First-principles data

Compound, Case, Theory, Remark, Result
InGaZnO4 in the amorphous phase, "O atom (bonded to 3 In and 1 Zn; 3.19 Å from the defect) at an O vacancy holding one H (charge +1; as H on metal; the missing O was bonded to 2 Ga and 1 Zn; nearest metals Ga at 1.8 Å, Zn at 1.8 Å, Ga at 2.9 Å, Zn at 3.8 Å and Ga at 3.9 Å)", HSE06 on r2SCAN geometries, such values missed their lab check; a learned potential made the glass, ¹⁷O quadrupolar coupling constant C_Q 1.63 MHz
atomic N on the bare rutile TiO2(110) surface, surface concentration 0.87E14 cm-2, HSE06-D3//r2SCAN+rVV10, "not checked against measurements; depends on the slab's thickness; at best metastable, as a reacted form is lower in r2SCAN+rVV10", "electronic adsorption energy ΔE_ads, exothermic negative -1.18 eV; adsorption energy E_ads, with ½ E(N2) as the adsorbate reference 3.73 eV"
amorphous SiO2 with 4.1 OH per nm², "trimethoxy(propyl)silane adsorbed, 1.45 nm² cell", transition-state theory on ωB97M-V//r2SCAN+rVV10, not checked against measurements; one patch of a glass that a learned potential made; the slab has a lower form, "Arrhenius parameter Ea of molecular desorption at 250 °C 1.36 eV; log10[k_des,mol (s⁻¹)] at 150 °C 4.3; log10[k_des,mol (s⁻¹)] at 250 °C 7.4; log10[k_des,mol (s⁻¹)] at 350 °C 9.5; log10[k_des,mol (s⁻¹)] at 450 °C 11.0"
(0001) surface of β-Si3N4 with 6.0 OH and 6.0 NH groups per square nanometre, "Mo(CO)6 adsorbed, 1.50 nm² surface unit cell, gas-phase pressure of 10 Pa", transition-state theory on rev-vdW-DF2//r2SCAN+rVV10, not checked against measurements; the slab has a lower form, "lg θeq for molecular adsorption at 250 °C, with no reactions considered -9.3"